We ran optB86b-vdW on NbTaBr5Cl3 (P1) (remark: doubtful: it includes the strain energy of another functional's geometry) and found that its excess enthalpy over a mechanical mixture of Cm Nb2Br5Cl3 and Cm Ta2Br5Cl3 is -3.397 meV/atom.